Relaxed structures from a DFT study of interstitial H at the Al core of the 30° Shockley partial in AlSb (F-43m)

They can include metastable forms and reference structures, such as a clean host or a free molecule. Learned potentials proposed many of the starting structures, and made any amorphous part.

The defect in the dipole's cell (Al288HSb288, charge +1), relaxed in r2SCAN:
577
Lattice="23.3494 -21.4254 1.0394 22.1577 21.4254 -0.9375 0 0 17.4789" pbc="T T T"
Sb 13.615 10.245 -0.398
Al 16.159 11.124 -0.259
Al 31.293 11.139 -0.331
Sb 18.73 6.683 -0.21
Sb 26.307 6.671 -0.18
Al 21.259 7.564 -0.176
Al 28.821 7.558 -0.239
Sb 21.231 10.238 -0.188
Sb 28.789 10.228 -0.242
Al 23.756 11.123 -0.184
Sb 16.193 13.808 -0.228
Al 18.734 14.699 -0.151
Al 26.275 14.689 -0.179
Al 18.799 4.011 -0.14
Al 26.378 4.001 -0.121
Sb 23.757 13.799 -0.144
Sb 18.8 17.376 -0.058
Sb 26.301 17.364 -0.095
Al 23.992 0.437 0.037
Al 16.572 0.456 0.047
Al 21.34 18.285 -0.035
Sb 14.117 -0.489 0.136
Al 14.14 -3.171 0.299
Al 29.24 -3.097 0.263
Sb 31.89 -7.578 0.426
Al 11.684 -6.869 0.5
Sb 11.711 -4.239 0.508
Sb 9.135 -7.632 0.642
Al 34.453 -6.773 0.555
Sb 34.652 -4.073 0.814
Al 6.646 -3.151 0.773
Sb 6.699 -0.459 0.933
Al 37.195 -3.033 0.976
Al 4.251 0.485 1.045
Sb 44.906 -0.46 1.167
Al 42.41 0.453 1.235
Sb 4.61 3.142 1.321
Sb 37.218 -0.38 1.372
Al 7.178 4.008 1.396
Sb 7.236 6.688 1.497
Al 37.583 4.085 1.615
Sb 37.62 6.744 1.654
Al 9.788 7.538 1.704
Sb 12.44 3.072 1.826
Sb 35.077 3.256 1.804
Al 32.585 7.62 1.801
Sb 32.567 10.279 1.829
Al 12.352 11.13 1.779
Sb 14.911 6.68 1.869
Sb 30.092 6.682 1.935
Sb 17.432 10.244 1.94
Sb 10.437 -0.671 1.996
Al 14.967 4.002 1.952
Al 30.153 4.008 2.001
Sb 22.524 6.673 2.017
Al 17.448 7.565 1.961
Al 25.045 7.558 2.006
Sb 25.012 10.231 1.996
Al 19.966 11.128 1.995
Al 27.53 11.115 1.951
Sb 19.983 13.806 2.036
Sb 27.521 13.786 1.988
Sb 32.751 -0.437 2.1
Sb 20.073 3.115 2.068
Sb 27.648 3.112 2.066
Al 22.594 4.001 2.08
Al 22.511 14.699 2.052
Sb 22.565 17.375 2.145
Al 25.088 18.282 2.118
Sb 25.293 -0.458 2.217
Al 20.233 0.447 2.243
Al 27.797 0.444 2.183
Sb 17.728 -0.451 2.292
Al 12.821 0.445 2.253
Sb 20.404 -18.293 2.395
Al 22.924 -17.389 2.358
Sb 22.992 -14.714 2.441
Al 22.986 -6.688 2.449
Sb 22.921 -4.016 2.374
Al 17.874 -3.123 2.404
Al 25.438 -3.126 2.381
Al 17.974 -13.803 2.505
Al 25.52 -13.825 2.453
Sb 17.976 -11.134 2.533
Sb 25.544 -11.147 2.483
Al 28.075 -10.266 2.533
Al 20.492 -10.248 2.484
Sb 20.468 -7.575 2.465
Sb 28.066 -7.586 2.502
Al 15.419 -6.707 2.55
Sb 15.375 -4.033 2.499
Sb 30.536 -4.02 2.481
Al 30.596 -6.7 2.594
Al 10.399 -3.285 2.619
Al 33.021 -3.032 2.647
Al 35.067 0.723 2.627
Sb 33.164 -11.188 2.694
Al 12.935 -10.289 2.674
Sb 12.92 -7.627 2.71
Sb 35.74 -7.597 2.788
Al 7.874 -6.757 2.841
Sb 7.886 -4.093 2.906
Al 38.29 -6.719 2.994
Al 8.164 0.455 3.002
Sb 38.388 -4.041 3.135
Al 40.94 -3.139 3.195
Sb 3.085 -0.461 3.239
Al 0.594 0.46 3.303
Sb 41.166 -0.468 3.405
Al 38.675 0.416 3.514
Sb 8.502 3.081 3.564
Sb 38.809 3.112 3.751
Al 11.078 3.906 3.945
Sb 11.074 6.611 3.919
Al 36.367 7.612 3.859
Al 33.87 4.181 3.999
Sb 33.828 6.818 3.992
Al 13.612 7.537 4.036
Sb 13.62 10.231 3.988
Al 31.308 11.139 4.034
Al 28.83 7.57 4.125
Sb 28.796 10.24 4.125
Al 16.158 11.126 4.117
Sb 16.254 3.112 4.178
Sb 31.426 3.11 4.168
Al 18.788 4.001 4.234
Al 26.38 4.002 4.245
Sb 18.723 6.676 4.161
Sb 26.316 6.674 4.187
Al 21.253 7.561 4.195
Sb 21.231 10.236 4.181
Al 23.757 11.126 4.185
Sb 16.185 13.81 4.157
Sb 23.768 13.803 4.225
Al 18.726 14.696 4.228
Al 26.29 14.697 4.19
Al 31.515 0.418 4.318
Sb 23.87 3.11 4.272
Sb 18.799 17.371 4.343
Sb 26.343 17.377 4.272
Sb 21.531 -0.453 4.415
Sb 29.017 -0.458 4.404
Al 16.405 0.448 4.444
Al 24.032 0.441 4.394
Al 21.329 18.283 4.35
Sb 24.167 -18.288 4.538
Al 19.154 -17.393 4.598
Al 26.704 -17.386 4.553
Sb 26.78 -14.71 4.642
Al 21.733 -13.821 4.634
Sb 24.254 -7.581 4.643
Sb 19.146 -4.019 4.584
Sb 26.717 -4.025 4.588
Al 21.653 -3.124 4.551
Al 29.234 -3.118 4.636
Sb 13.877 -0.471 4.563
Sb 19.215 -14.715 4.673
Al 29.319 -13.828 4.711
Sb 21.749 -11.144 4.666
Sb 29.357 -11.144 4.731
Al 16.719 -10.254 4.729
Al 24.272 -10.257 4.665
Sb 16.696 -7.585 4.719
Al 19.206 -6.691 4.652
Al 26.78 -6.698 4.673
Al 14.097 -3.141 4.673
Sb 14.213 -11.159 4.826
Sb 31.913 -7.564 4.797
Sb 34.498 -3.916 4.81
Al 31.897 -10.262 4.853
Al 11.625 -6.696 4.877
Al 34.444 -6.627 4.91
Sb 11.59 -3.999 4.892
Sb 9.129 -7.619 5.011
Al 6.711 -3.157 5.138
Sb 6.978 -0.474 5.243
Al 35.119 0.721 5.24
Al 37.086 -3.084 5.284
Al 4.45 0.454 5.377
Sb 44.83 -0.46 5.565
Al 42.336 0.456 5.645
Sb 37.438 -0.461 5.718
Sb 4.64 3.127 5.68
Al 7.197 4 5.745
Sb 7.248 6.684 5.854
Al 37.608 4.088 5.955
Sb 37.629 6.747 6.023
Sb 35.117 3.239 6.128
Al 9.795 7.543 6.066
Al 12.344 11.166 6.137
Sb 12.399 3.045 6.219
Sb 14.901 6.657 6.248
Al 32.578 7.631 6.202
Sb 32.564 10.288 6.212
Al 14.945 3.974 6.333
Al 30.143 4.012 6.333
Sb 30.086 6.686 6.302
Al 17.44 7.554 6.333
Sb 17.43 10.234 6.311
Al 27.529 11.112 6.32
Sb 20.079 3.115 6.434
Sb 27.64 3.111 6.434
Al 22.598 4.001 6.447
Sb 22.526 6.673 6.384
Al 25.046 7.557 6.371
Sb 25.011 10.229 6.365
Al 19.965 11.121 6.365
Sb 19.987 13.798 6.405
Sb 27.516 13.781 6.363
Al 22.515 14.696 6.419
Sb 32.957 -0.392 6.46
Sb 22.579 17.372 6.51
Al 25.101 18.287 6.476
Sb 17.757 -0.456 6.592
Sb 25.266 -0.46 6.606
Al 20.255 0.447 6.574
Al 27.763 0.441 6.575
Al 22.913 -17.387 6.733
Sb 20.39 -18.292 6.771
Sb 22.987 -14.711 6.813
Al 25.514 -13.816 6.825
Sb 20.465 -7.575 6.842
Al 22.983 -6.69 6.822
Sb 15.376 -4.039 6.839
Sb 22.916 -4.017 6.75
Sb 30.584 -3.99 6.839
Al 17.875 -3.127 6.756
Al 25.432 -3.128 6.753
Al 12.665 0.426 6.806
Al 17.98 -13.8 6.873
Sb 17.977 -11.131 6.907
Sb 25.545 -11.139 6.853
Al 28.078 -10.254 6.904
Al 20.493 -10.247 6.857
Sb 28.077 -7.573 6.87
Al 15.424 -6.712 6.904
Al 33.111 -3.036 6.901
Al 12.934 -10.291 7.009
Sb 12.923 -7.631 7.004
Al 30.609 -6.674 6.952
Sb 33.167 -11.184 7.06
Sb 35.716 -7.559 7.125
Al 7.868 -6.768 7.22
Al 10.374 -3.281 7.195
Sb 7.864 -4.107 7.313
Al 38.263 -6.698 7.37
Sb 38.316 -4.016 7.485
Sb 3.13 -0.454 7.532
Al 40.878 -3.129 7.563
Al 0.634 0.461 7.619
Al 8.004 0.484 7.558
Sb 10.37 -0.664 7.811
Sb 41.066 -0.454 7.823
Al 38.565 0.483 7.965
Sb 8.464 3.113 7.955
Sb 38.79 3.154 8.134
Al 36.363 7.62 8.225
Al 11.056 3.923 8.326
Al 33.864 4.065 8.338
Sb 11.066 6.623 8.291
Sb 33.852 6.734 8.349
Sb 13.614 10.247 8.345
Al 13.605 7.551 8.402
Al 31.293 11.14 8.407
Sb 16.276 3.111 8.546
Sb 31.388 3.141 8.524
Sb 18.731 6.683 8.531
Al 28.82 7.561 8.494
Sb 28.788 10.23 8.495
Al 16.156 11.129 8.482
Sb 16.185 13.813 8.514
Al 31.596 0.481 8.598
Sb 23.865 3.108 8.644
Al 18.799 4.011 8.6
Al 26.377 4.001 8.614
Sb 26.307 6.672 8.557
Al 21.26 7.563 8.564
Sb 21.232 10.237 8.553
Al 23.756 11.123 8.556
Sb 23.758 13.798 8.597
Al 18.727 14.699 8.589
Al 26.276 14.688 8.562
Sb 26.304 17.363 8.648
Sb 29.092 -0.447 8.737
Sb 18.796 17.375 8.685
Al 21.336 18.285 8.708
Sb 21.483 -0.452 8.795
Al 23.992 0.438 8.772
Al 16.572 0.455 8.787
Sb 24.178 -18.288 8.899
Al 26.715 -17.388 8.909
Al 21.635 -3.122 8.919
Sb 14.117 -0.49 8.875
Al 19.151 -17.389 8.976
Sb 19.214 -14.712 9.046
Sb 26.785 -14.712 9.001
Al 21.732 -13.819 9.007
Sb 21.753 -11.143 9.036
Al 24.276 -10.254 9.035
Sb 24.261 -7.578 9.011
Al 19.192 -6.688 9.024
Al 26.786 -6.69 9.037
Sb 19.125 -4.015 8.955
Sb 26.732 -4.015 8.95
Al 14.141 -3.171 9.039
Al 29.256 -3.112 8.981
Al 29.326 -13.838 9.073
Sb 29.358 -11.151 9.096
Al 16.707 -10.253 9.099
Sb 16.678 -7.581 9.092
Sb 34.472 -3.911 9.146
Sb 14.19 -11.136 9.196
Al 31.896 -10.261 9.218
Sb 31.909 -7.563 9.16
Al 11.685 -6.869 9.239
Sb 11.712 -4.239 9.247
Al 34.44 -6.617 9.268
Sb 9.135 -7.631 9.381
Al 6.648 -3.151 9.514
Al 37.032 -3.06 9.659
Sb 6.7 -0.458 9.673
Al 4.253 0.486 9.786
Sb 44.904 -0.46 9.908
Al 42.407 0.451 9.974
Sb 37.203 -0.402 10.103
Sb 4.611 3.143 10.061
Al 7.178 4.01 10.135
Sb 7.238 6.69 10.235
Al 37.582 4.087 10.351
Sb 37.621 6.747 10.392
Al 9.789 7.543 10.442
Sb 35.073 3.27 10.538
Al 32.585 7.624 10.538
Al 12.343 11.165 10.503
Sb 12.44 3.072 10.566
Sb 14.912 6.681 10.609
Sb 32.567 10.283 10.568
Sb 10.438 -0.672 10.736
Al 14.968 4.003 10.692
Al 30.145 4.021 10.723
Sb 30.089 6.692 10.67
Al 17.448 7.567 10.701
Al 25.046 7.558 10.744
Sb 17.431 10.246 10.679
Sb 25.013 10.23 10.736
Al 19.966 11.129 10.735
Al 27.531 11.114 10.69
Sb 27.522 13.785 10.728
Sb 32.74 -0.438 10.84
Sb 20.074 3.114 10.807
Sb 27.646 3.114 10.801
Al 22.595 4 10.818
Sb 22.525 6.672 10.757
Sb 19.981 13.806 10.776
Al 22.509 14.698 10.792
Al 27.797 0.444 10.905
Sb 22.564 17.374 10.886
Al 25.088 18.282 10.858
Sb 17.729 -0.451 11.031
Sb 25.291 -0.456 10.952
Al 12.822 0.446 10.993
Al 20.234 0.447 10.981
Sb 20.404 -18.295 11.135
Al 22.924 -17.389 11.098
Sb 22.915 -4.016 11.11
Al 17.874 -3.123 11.143
Al 25.43 -3.125 11.106
Sb 22.992 -14.714 11.181
Al 17.974 -13.802 11.244
Al 25.52 -13.825 11.191
Sb 25.544 -11.147 11.222
Al 20.492 -10.248 11.223
Sb 20.467 -7.575 11.205
Sb 28.065 -7.584 11.237
Al 22.985 -6.689 11.187
Sb 15.375 -4.032 11.239
Sb 30.552 -4.011 11.208
Al 33.07 -3.064 11.229
Sb 17.976 -11.133 11.272
Al 28.075 -10.264 11.269
Al 15.419 -6.706 11.289
Al 30.594 -6.69 11.311
Al 35.061 0.729 11.325
Sb 33.166 -11.184 11.428
Al 12.935 -10.287 11.413
Sb 12.92 -7.625 11.449
Al 10.401 -3.286 11.36
Sb 35.719 -7.559 11.483
Al 7.875 -6.757 11.581
Sb 7.888 -4.094 11.646
Al 38.268 -6.701 11.727
Al 8.165 0.455 11.742
Sb 38.328 -4.021 11.82
Al 40.895 -3.139 11.916
Sb 3.084 -0.461 11.978
Al 0.593 0.459 12.041
Sb 41.155 -0.47 12.14
Al 38.662 0.409 12.239
Sb 8.502 3.082 12.303
Sb 38.804 3.107 12.486
Al 36.368 7.616 12.597
Al 11.079 3.908 12.684
Al 33.87 4.192 12.733
Sb 11.075 6.613 12.657
Sb 33.828 6.827 12.73
Sb 13.615 10.244 12.711
Al 13.61 7.547 12.77
Al 31.309 11.139 12.775
Sb 16.255 3.112 12.918
Sb 31.415 3.145 12.897
Sb 18.724 6.675 12.9
Sb 26.317 6.675 12.926
Al 21.254 7.56 12.935
Al 28.83 7.57 12.864
Sb 21.232 10.236 12.92
Sb 28.797 10.241 12.865
Al 16.154 11.134 12.853
Al 23.757 11.126 12.925
Sb 16.177 13.82 12.885
Al 26.29 14.696 12.929
Al 31.487 0.463 13.014
Sb 23.871 3.11 13.012
Al 18.789 4.001 12.974
Al 26.38 4.003 12.982
Sb 23.768 13.803 12.963
Al 18.72 14.7 12.963
Sb 26.344 17.376 13.011
Sb 29.005 -0.45 13.137
Al 24.031 0.441 13.129
Sb 18.778 17.376 13.063
Al 21.315 18.283 13.082
Sb 21.531 -0.453 13.154
Al 16.406 0.448 13.184
Sb 24.167 -18.289 13.278
Al 19.149 -17.395 13.335
Al 26.704 -17.386 13.292
Sb 19.146 -4.019 13.324
Sb 26.697 -4.027 13.316
Al 21.654 -3.124 13.289
Al 29.205 -3.114 13.329
Sb 13.878 -0.471 13.303
Sb 19.214 -14.717 13.412
Sb 26.78 -14.71 13.38
Al 21.732 -13.822 13.373
Al 29.319 -13.829 13.449
Sb 21.748 -11.145 13.405
Al 24.271 -10.258 13.402
Sb 24.252 -7.582 13.382
Al 19.207 -6.691 13.392
Al 26.779 -6.701 13.406
Al 14.098 -3.141 13.413
Sb 29.355 -11.145 13.468
Al 16.72 -10.253 13.468
Sb 16.696 -7.584 13.458
Sb 31.908 -7.567 13.519
Sb 34.51 -3.921 13.458
Sb 14.214 -11.156 13.565
Al 31.896 -10.266 13.587
Al 11.626 -6.696 13.617
Al 34.436 -6.632 13.624
Sb 11.591 -4 13.632
Sb 9.13 -7.619 13.751
Al 6.712 -3.157 13.877
Al 35.134 0.745 13.933
Al 37.084 -3.072 14.005
Sb 6.978 -0.474 13.982
Al 4.45 0.454 14.116
Sb 44.826 -0.461 14.302
Al 42.331 0.455 14.377
Sb 4.641 3.127 14.419
Sb 37.433 -0.455 14.457
Al 7.197 4 14.484
Sb 7.248 6.683 14.592
Al 37.608 4.09 14.689
Sb 37.629 6.749 14.762
Al 9.795 7.541 14.805
Sb 35.115 3.247 14.863
Al 32.579 7.631 14.945
Al 12.344 11.159 14.869
Sb 12.399 3.046 14.958
Sb 14.9 6.661 14.983
Sb 30.086 6.689 15.045
Sb 17.429 10.236 15.044
Sb 32.565 10.287 14.953
Al 14.945 3.977 15.071
Al 30.14 4.017 15.076
Sb 22.527 6.672 15.124
Al 17.439 7.555 15.07
Al 25.048 7.557 15.111
Sb 25.012 10.228 15.105
Al 19.964 11.123 15.102
Al 27.53 11.11 15.062
Sb 19.986 13.8 15.139
Sb 27.516 13.78 15.103
Sb 32.935 -0.295 15.17
Sb 20.08 3.115 15.174
Sb 27.638 3.115 15.174
Al 22.6 4.001 15.187
Al 22.514 14.697 15.156
Sb 22.573 17.374 15.242
Al 25.097 18.287 15.212
Al 32.893 -2.92 15.261
Sb 17.758 -0.456 15.332
Sb 25.261 -0.46 15.346
Al 20.256 0.447 15.314
Al 27.754 0.445 15.308
Sb 20.387 -18.292 15.508
Al 22.911 -17.388 15.471
Sb 22.916 -4.017 15.491
Al 17.876 -3.127 15.497
Al 25.431 -3.127 15.491
Al 12.665 0.427 15.545
Sb 22.986 -14.712 15.552
Al 17.98 -13.799 15.611
Al 25.513 -13.817 15.563
Sb 17.978 -11.13 15.646
Sb 25.543 -11.14 15.592
Al 28.076 -10.26 15.642
Al 20.494 -10.247 15.596
Sb 20.466 -7.575 15.582
Sb 28.072 -7.578 15.609
Al 15.425 -6.712 15.644
Al 22.984 -6.69 15.562
Sb 15.378 -4.039 15.579
Sb 30.498 -4.013 15.566
Al 12.935 -10.291 15.749
Sb 12.924 -7.631 15.744
Al 30.61 -6.702 15.676
Sb 33.166 -11.185 15.797
Sb 35.724 -7.56 15.842
Al 10.374 -3.281 15.934
Al 7.869 -6.768 15.96
Al 38.273 -6.699 16.111
Sb 7.865 -4.108 16.053
Sb 38.314 -4.014 16.21
Al 40.883 -3.125 16.296
Sb 3.129 -0.454 16.269
Al 8.003 0.484 16.297
Al 0.632 0.46 16.356
Sb 10.37 -0.664 16.55
Sb 41.068 -0.451 16.561
Al 38.57 0.491 16.7
Sb 8.463 3.112 16.694
H 33.983 -3.415 16.75
Sb 38.789 3.16 16.871
Sb 11.065 6.623 17.03
Al 36.363 7.618 16.965
Al 11.056 3.922 17.066
Al 33.869 4.058 17.083
Sb 33.853 6.728 17.091
Al 13.605 7.548 17.139
Sb 16.276 3.112 17.284
Sb 31.388 3.142 17.269
Al 31.572 0.482 17.352
Sb 23.866 3.108 17.385
Sb 21.484 -0.452 17.536
Sb 29.075 -0.441 17.478
Sb 24.177 -18.289 17.637
Al 26.713 -17.39 17.648
Al 19.152 -17.387 17.714
Sb 26.783 -14.714 17.74
Al 21.733 -13.819 17.746
Sb 19.128 -4.015 17.696
Sb 26.726 -4.017 17.694
Al 21.639 -3.123 17.662
Sb 19.214 -14.711 17.785
Al 29.324 -13.844 17.812
Sb 29.352 -11.157 17.837
Sb 21.753 -11.143 17.776
Al 16.707 -10.254 17.839
Al 24.276 -10.254 17.775
Sb 16.679 -7.582 17.832
Sb 24.261 -7.578 17.752
Al 19.193 -6.689 17.764
Al 26.788 -6.693 17.78
Sb 14.19 -11.138 17.935
Al 31.891 -10.28 17.959
